Formula	Symmetry	System	Functional	Remark	Result
monoclinic Ba$_{2}$CaPuO$_{6}$	C2/m, #12	-	r2SCAN+U	-	Pu-projected spin moment magnitude from a calculation with spin-orbit coupling 0.03 μB
TaNb2Au	Cmmm	197Au Mössbauer spectrum	DFT-r2SCAN	-	gold quadrupole splitting Δ -1.99 mm/s; principal EFG component V$_{zz}$ at the Au site -17.4 ×10²¹ V/m²; asymmetry parameter of the electric field gradient at Au 0.69
orthorhombic CaMg$_{14}$Sn	Amm2, #38	-	DFT-r2SCAN	-	number of electrons per f.u. not assigned to any atom 0.45
Dy2OS2	P21/c	interstitial S	r2SCAN with HSE06 band edges	further charges may be stable	emission bandwidth at 300 K for hole capture by a center of charge -2 0.54 eV
monoclinic NiCo(TeO$_{3}$)$_{2}$	C2, #5	-	r2SCAN+U	-	one-dimensional rms displacement of Ni atoms at 298 K 0.090 Å; one-dimensional rms displacement of Co atoms at 298 K 0.102 Å; one-dimensional rms displacement of Te atoms at 298 K 0.096 Å; one-dimensional rms displacement of O atoms at 298 K 0.112 Å
Sr3P14	P21/c	-	r2SCAN + SOC	-	intrinsic conductivity per unit relaxation time (σ/τ) along the best-conducting principal axis at T = 900 K 6.9e-05 ×10¹⁸ per Ω m s; undoped electrical conductivity normalised by relaxation time τ (second principal axis, 900 K) 3.3e-05 ×10¹⁸ per Ω m s; relaxation-time-normalized conductivity at 900 K (undoped, third-highest principal value) 2.3e-05 ×10¹⁸ per Ω m s
Zr$_{3}$Hf/a-SiO$_{2}$ stack	-	-	DFT-r2SCAN	a learned potential made the glass; the effective work function missed its lab check	work of adhesion W$_{ad}$ for rigid separation 2.870 J/m^2
Cs6Au2BrCl3	C2/m	197Au Mössbauer spectrum	r2SCAN+rVV10	-	gold quadrupole splitting Δ 0.13 mm/s; principal EFG component V$_{zz}$ at the Au site 1.20 ×10²¹ V/m²; asymmetry parameter of the electric field gradient at Au 0.03
rhombohedral lanthanum aluminate	R$\bar{3}$c, #167	defect pair of hafnium at the aluminum position and calcium at the lanthanum position	DFT-HSE06	-	binding energy E$_{b}$ (Ca$_\text{La}$[0] + Hf$_\text{Al}$[+] → (Ca$_\text{La}$–Hf$_\text{Al}$)[+], energy cost of separating the pair) 0.15 eV; binding energy E$_{b}$ (Ca$_\text{La}$[−] + Hf$_\text{Al}$[+] → (Ca$_\text{La}$–Hf$_\text{Al}$)[0], energy cost of separating the pair) 0.24 eV
TiSnO4	I41md	Ti vacancy	r2SCAN with HSE06 band edges	-	unpaired electron number in the q = +4 state 2
monoclinic tin niobate (SnNb$_{2}$O$_{6}$)	C2/c, #15	antisite tin on the niobium sublattice, at the allowed chemical potentials that minimize its formation energy	r2SCAN with HSE06 band edges	further charges may be stable	formation energy with the Fermi level at midgap 0.69 eV
WOBr4	I4	Nb on W's site, in equilibrium with the phases into which the crystal would decompose	r2SCAN+rVV10 with HSE06 band edges	further charges may be stable	ΔE$_{f}$(q = 0) with the Fermi energy at the VBM 1.04 eV